First-principles data

- reaction of GaF3 with H2O2 to form Ga(OOH)F2 and HF in the gas phase: ωB97X-D3(BJ) length of the newly formed Ga–O bond in the first product 1.83 Å, Mayer bond order of the first product's new gallium–oxygen bond 1.26, q_Ga (Hirshfeld, product 1) 0.73 e, r(H–F) for the bond formed in the second product 0.93 Å, Mayer bond order (MBO) of the newly formed H–F bond in the second product 0.97